Computed values

InAlAs2 with an a-SiO0.44N1.04 overlayer
functional: r2SCAN
remark: a learned potential made the glass; this method failed its lab check
mass density of the insulator: 2.609 g/cm³
electronic dielectric constant of the gate insulator: 3.225

a-SiO2/mostly crystalline HfO2 interface with a 50/50 B/Dy mixed-oxide layer
functional: r²SCAN with HSE06's opening
remark: a learned potential made the glass; 4f levels left out
calculated band gap of the slab: 5.103 eV

BaO (001)/Cu (111) interface
functional: r²SCAN+rVV10
remark: this method failed a lab check: a work of adhesion's change between two substrates
W_sep: 0.81 J m⁻²
work of adhesion (lesser of the work of separation and twice the metal surface energy): 0.81 J m⁻²
wetting angle: 124 °

cubic YMg (111) on top of trigonal SrMg2N2 (0001)
functional: r²SCAN+rVV10
remark: this method failed a lab check: work of separation
W_sep: 1.60 J m⁻²